amorphous Ga-Zn oxide (Ga:Zn = 1:2), O atom (bonded to 2 Ga and 1 Zn; 3.25 Å from the defect) at an O vacancy holding one H (charge +1; as H on metal; the missing O was bonded to 1 Ga and 3 Zn; nearest metals Ga at 1.8 Å, Zn at 2.3 Å, Zn at 2.4 Å, Zn at 2.5 Å and Zn at 3.6 Å) by HSE06 on r²SCAN geometries (remark: such values missed their lab check; a learned potential made the glass; the sign means little, as η is near 1) → ¹⁷O quadrupole coupling constant (C_Q) 4.47 MHz
hafnon (HfSiO₄), iron interstitial by r2SCAN meta-GGA (remark: this charge state isn't settled) → d_min(Fe–O), q = +4 1.70 Å, d_min(Fe–O), q = +3 1.91 Å
PtSSe (Se-Pt-S from the bottom) on PtSe₂ bilayer in AbC BcA stacking, registry given bottom first, anions in caps, strained to a shared lattice constant a by rev-vdW-DF2 (remark: not checked against measurements; sensitive to the choice of valence shells) → energy difference ΔE from the AbC AbC configuration 33.87 meV per unit cell, spacing of the atomic planes bounding the van der Waals gap 3.082 Å
rock-salt MgO with 1 Hf for Mg and 1 Mg vacancy in 16 formula units, lowest arrangement found, stress-free, space group I4/mmm by DFT (PBEsol) (remark: not checked against measurements) → lowest optical phonon frequency at q = 0 (31-atom cell, no non-analytic correction) 148 cm-1, maximum zone-center optical frequency ω_max for the 31-atom cell excluding LO-TO splitting 695 cm-1
P on Si's site near the interface of SiO2 on Si0.75Ge0.25(001) strained to Si, 1.1 Å deep in the a-SiO₂ layer measured from interface 1, bonded to 4 O by r2SCAN meta-GGA (remark: one site in one model; the same calculation in HSE06 missed its lab check) → U_eff = E(q+1) + E(q−1) − 2E(q) at q = 0 -1.45 eV
elementary step SiBr₂N(CH₃)₂* + * → SiBrN(CH₃)₂* + Br* on Mo₅Si₃(110) with Si termination by RPBE//rev-vdW-DF2 → E_a from the adsorbed reactant 0.25 eV
freestanding (0001)-oriented film of wurtzite AlN (P63mc, 7 cation layers thick), 2×2 periodicity with 3 × (OH⁻ on the positive-polarization face + H⁺ on the negative-polarization face), La_Al doping of 1 per 33 Å² cell in the outermost cation layer at the positive-polarization face by LDA on r²SCAN+rVV10 geometries (remark: not checked against measurements; includes a lasting rearrangement of the host) → solution energy (taking up rock-salt LaN and giving off wurtzite AlN) -1.486 eV per La
amorphous HfO₂ surface at a coverage of 6.7 OH per nm², C atom (in C7H11HfN; bonded to 3 H and N; one of 2 alike) of the adsorbed product of the step O-H* + O-Hf(C5H5)(NMe2)2* → (O)2Hf(C5H5)(NMe2)* + HNMe2 (earlier: HfCp(NMe2)3 binds at O-H and loses NMe2 as HNMe2), adsorbed at an areal density of 0.84/nm² by HSE06 ΔSCF on r²SCAN+rVV10 geometries (remark: not checked against measurements; one small patch, and a learned potential made the glass; the product may have lower forms) → ΔBE(C 1s) vs. C bonded to 3 H and 1 N in HfCp(NMe2)3(g) -0.94 eV
fluorinated rutile SnO2(110), with 9.3 F per nm², top Sn atom (originally bonded to 5 O and 1 F) carrying 3 SCH3 (the surface has 3 F fewer), 1.29 nm² cell by r²SCAN+rVV10 (remark: a state may be metastable; sensitive to the slab's thickness) → Bader charge on Sn 1.88 e, summed ligand Bader charge -0.75 e, outward displacement Δz of the tin atom 2.00 Å, shortest bond length between the Sn atom and the surface 2.11 Å, number of bonds still linking the Sn atom to the surface 2
Ga on Ru's site in amorphous Ru72B28, mean over sites by r2SCAN meta-GGA (remark: not checked against measurements; a learned potential made the glass; some hops differ from the host atom's; sites were chosen for an easy hop of the host's atom) → E_b(solute–V_Ru), neighbouring pair, positive for attraction 0.24 eV
SiO₂-on-silicon system with (110) substrate orientation, Si dangling bond (backed by two O and one Si) with added Cl (charge 0; 1.8 Å into the amorphous SiO2 from the interface; nearest its centre are Cl at 1.0 Å, Si at 1.0 Å and O at 2.1 Å) in a stack by PBEsol on HSE06 geometries (remark: atoms' shifts narrowly missed their lab check; one small model of the interface) → change in initial-state O 1s binding energy caused by the defect at one atom 3.4 Å from its centre -0.12 eV, change in initial-state Si 2p binding energy caused by the defect at one atom 3.5 Å from its centre 0.01 eV, defect-induced chemical shift of the oxygen 1s binding energy (initial state, one atom, lower-valued of 2 environments at 3.7 Å from the defect centre) -0.13 eV, defect-induced O 1s core-level binding energy shift (initial-state approximation, single atom at 3.7 Å from the defect centre, higher-valued of 2 groups there) 0.09 eV, change in initial-state Si 2p binding energy caused by the defect at one atom 3.7 Å from its centre 0.06 eV, defect-induced chemical shift of the silicon 2p binding energy (initial state, one atom, lower-valued of 2 environments at 3.9 Å from the defect centre) -0.02 eV
alpha-quartz SiO₂ (No. 154), hafnium–oxygen defect pair (Hf_Si–Oᵢ), minimum-energy configuration at every charge state by DD-r²SCAN (remark: not checked against measurements) → relaxation volume in charge state 0 30.9 Å^3, dE_f/dε for biaxial strain in the (001) plane, tension positive, q = 0 -105 meV/%, strain derivative of the defect formation energy for uniaxial stress along [100] (tensile strain positive), charge state 0, minimum over defect orientations -67 meV/%, strain derivative of the defect formation energy for uniaxial stress along [100] (tensile strain positive), charge state 0, maximum over defect orientations -19 meV/%
GaN, arsenic–manganese defect pair (As_N–Mn_Ga), charge +1, spin 3/2, about Cs symmetry, nucleus: Ga with 4 N at 1.92 to 1.98 Å, 2.88 Å from the atom with the most spin by DD-PBE0 on HSE06 geometries → e²qQ/h for ⁶⁹Ga 16.6 MHz, spin density integrated over the atom's Voronoi cell 0.004 electrons
cubic HfC (No. 225), under uniaxial tension along [100], all other stress components relaxed by r2SCAN meta-GGA → minimum eigenvalue of the acoustic tensor at 5% tensile strain 150.4 GPa, minimum eigenvalue of the acoustic tensor at 7.5% tensile strain 123.0 GPa
alpha-Al2O3 (R-3c), Hf on Al's site next to a vacancy of O, charge -2, spin 1/2, about C1 symmetry, nucleus: O with 4 Al at 1.86 to 2.03 Å, 3.39 Å from the atom with the most spin by r²SCAN on HSE06 geometries → oxygen-17 quadrupole coupling constant (QCC) 1.87 MHz, spin density integrated over the atom's Voronoi cell 0.040 electrons
fragmentation of surface-bound CH₂C(CH₂)NCH into CH₂C(CH₂)N and CH adsorbates on NiSi(010) (Ni and Si in the terminating layer, unit cell edges b < a < c) by harmonic transition-state theory on optB88-vdW//rev-vdW-DF2 (remark: the same calculation in rev-vdW-DF2 missed its lab check on barriers; the saddle has no imaginary mode on a rigid slab) → 200 °C forward rate constant, log10(k/s⁻¹) 2.4, 300 °C forward rate constant, log10(k/s⁻¹) 4.3, 400 °C forward rate constant, log10(k/s⁻¹) 5.7, base-10 logarithm of the per-site reverse rate constant in s⁻¹ at 300 °C and unit coverages -1.5
amorphous Ga-Zn oxide (Ga:Zn = 2:1), Zn atom (bonded to 5 O; 3.91 Å from the defect) at interstitial H (charge -1; as H on metal; nearest metals Ga at 1.6 Å, Ga at 2.5 Å, Ga at 2.9 Å, Ga at 3.0 Å and Ga at 3.2 Å) by HSE06 on r²SCAN geometries (remark: such values missed their lab check; a learned potential made the glass; usually not the lowest form at this charge) → C_Q (e²qQ/h) of ⁶⁷Zn 16.6 MHz
fluorinated (111) surface of cubic bixbyite In₂O₃, 3.4 F atoms/nm², ligand transfer F* + Zn(CH3)2 → CH3* + ZnF(CH3), which hands CH3 to a top In atom (originally bonded to 3 O and 3 F), surface area of 1.78 nm² per cell by transition-state theory on HSE06-D3(BJ)//r²SCAN+rVV10 (remark: r2SCAN+rVV10 missed its lab check on barriers; a higher saddle may lie on the way; the barrier may be largely the molecule's release from another site; the products lie above the transition state; the reagent may bind far more strongly at the surface's O) → base-10 logarithm of the forward rate constant in s⁻¹ at 150 °C, with the adsorbed state as the initial state -0.9, base-10 logarithm of the forward rate constant in s⁻¹ at 250 °C, with the adsorbed state as the initial state 1.7, base-10 logarithm of the forward rate constant in s⁻¹ at 350 °C, with the adsorbed state as the initial state 3.5
GaAs, zinc–vacancy defect pair (Zn_Ga–V_Ga), total magnetic moment 2 μB for q = 0 and 1 μB for q = -1 by HISS + one-dimensional multiphonon theory with HSE06 coupling (remark: the same atoms are lower as another defect; it has rearranged away from the named sites; one vibration describes it poorly; such values missed their lab check badly, and real capture can be far faster) → direct multiphonon electron capture cross-section at 300 K, charge state 0 2.2e-20 cm²
CH₃CHCHC(CH₃)O adsorbed on the Al-terminated Ni₂Al₃(101̄1) surface by detailed balance with unit sticking on rev-vdW-DF2 (remark: this method missed its lab check on binding energies) → log10 of the desorption rate constant in s⁻¹ at 200 °C -14.3, log10 of the desorption rate constant in s⁻¹ at 300 °C -8.5, log10 of the desorption rate constant in s⁻¹ at 400 °C -4.5
tetragonal Ru₂Al₃ (No. 139), substitutional germanium on the aluminum site, most favorable crystallographically distinct site by r2SCAN meta-GGA (remark: not checked against measurements) → dissolution energy of Ge with elemental bulk Ge and Al as reference states 0.63 eV
CoSi (P213), randomly placed interstitial O atoms, 3.1 per 100 lattice sites, begun with parallel moments by LDA on PBEsol geometries → Fermi-level DOS per atom 0.27 states/(eV atom)
clean Ge(001)-(2×1) apart from the reaction site, reaction SnH3* → SnH2* + H* (decomposition of an adsorbed fragment; the group's H moves to a surface Ge atom that is two bonds from its site, and its Sn atom bonds to a surface Ge atom that is two bonds from its site) at the two atoms of one dimer (Ge-SnH3 and Ge-H), A = 2.56 nm² per surface cell by r²SCAN+rVV10 (remark: a state with two lone dangling bonds may have a lower, spin-polarized form) → bond distance of the new H-Ge bond in the product state 1.54 Å, bond distance of the new Sn-Ge bond in the product state 2.70 Å
amorphous In-Zn-O with In:Zn = 1:3, O atom (bonded to 4 Zn; 3.81 Å from the defect) at an O vacancy holding two H (charge 0; as two H on metals; the missing O was bonded to 1 In and 3 Zn; nearest metals In at 2.0 Å, Zn at 2.1 Å, Zn at 2.1 Å, Zn at 2.3 Å and In at 3.3 Å) by r2SCAN meta-GGA (remark: such values missed their lab check; a learned potential made the glass) → ¹⁷O quadrupole coupling constant (C_Q) 1.60 MHz, electric-field-gradient (EFG) asymmetry η 0.29
beta-Ga2O3 (C2/m), P on O's site, on the O site with 3 Ga neighbours at a mean 1.91 Å, net spin 0 μB at charge +3 and 1 μB at charge +2, in a metastable form at charge +3 by HISS (remark: it has rearranged away from the named sites; one charge is never the lowest (negative U); such values missed their lab check) → Franck–Condon shift d_FC in charge state +3, from the geometry of charge state +2 2.71 eV
AlN, oxygen–silicon defect pair (O_N–Si_Al), charge +1, spin 1/2, about Cs symmetry, nucleus: Al with 4 N at 1.87 to 1.90 Å, 6.38 Å from the atom with the most spin, mean of 2 alike by PBEsol on HSE06 geometries (remark: this charge is never the stable one; rough, as it's sensitive to the k-mesh; the isotropic part lacks core polarization) → ²⁷Al Fermi contact coupling A_iso 8.75 MHz, ²⁷Al dipolar hyperfine coupling b (A_∥ = a_iso + 2b) -0.14 MHz
silicon-rich amorphous SiN:H network in which H makes up 13% of the atoms (Si₅₂N₅₆H₁₆ cell), reaction Si-H + NH3 → Si-NH2 + H2 of one molecule with one Si-H bond, at one 1.49 Å bond picked for a low product, with the attacked Si bonded to 1 H, 2 N and 1 Si, and the leaving H to 1 Si by transition-state theory on r²SCAN+rVV10 (remark: not checked against measurements; the glass is a bond-switching model; no tunnelling or back reaction) → log₁₀ A (pre-exponential factor A in s⁻¹, with zero-point correction, 900 °C) 12.4
one additional Ni atom in a low-density amorphous SiO₂ network, defect charge 0, ensemble average over cells by r²SCAN+rVV10 on r²SCAN geometries (remark: not checked against measurements; the glass is a bond-switching model) → barrier to diffuse 10 Å from its lowest-energy site 1.36 eV
diffusion of the interstitial Cu along the Σ17 (410)[001] symmetric tilt grain boundary in rock-salt TiN by RPBE (remark: not checked against measurements) → migration barrier E_m, [001] direction 0.43 eV
hexagonal Re (No. 194), free-standing (0001) slab, 0.67 nm thick,, 3-atomic-layer-thick film by PBEsol on rescaled r²SCAN geometries (remark: this method missed its lab check on elements' work functions) → Φ 5.15 eV
the reaction TiI4* + H* → TiI3* + HI* on Al-terminated Al3Ti(110) precovered with 17.1 H per nm², 1.4 nm² cell by optB88-vdW//rev-vdW-DF2 (remark: the same calculation in rev-vdW-DF2 missed its lab check on clean surfaces' barriers; the surface itself rearranges; the layer rearranges into a higher form than its reference, and a lower one may exist; an adsorbed state may be short-lived; it may split as it lands; close to its periodic image, so may depend on the cell's size; the search may have missed a lower arrangement of the layer) → reaction barrier referenced to the separately adsorbed reactants 1.42 eV
amorphous mixed oxide of indium, gallium and zinc in the atomic proportions 3:2:1, O atom (bonded to 3 In and 1 Zn; 3.64 Å from the defect) at an O vacancy with one H 2.8 Å away (charge -1; as H on metal; the missing O was bonded to 4 In; the metals nearest to the vacant site are In at 1.7 Å, In at 2.0 Å, In at 2.2 Å, In at 2.4 Å and Ga at 3.4 Å) by r2SCAN meta-GGA (remark: not checked against measurements; a learned potential made the glass; it may ionize in a larger cell; metals trap two of the electrons, and in HSE06 such forms are almost never as stable as charge +1; without the cell's charged background, about 0.2 eV higher per unit of positive charge; with the core hole its sign may differ) → O 1s BE shift (initial state only) vs. mean O BE of the defect-free film -0.42 eV, defect-induced initial-state shift in the O 1s binding energy of the same atom -0.17 eV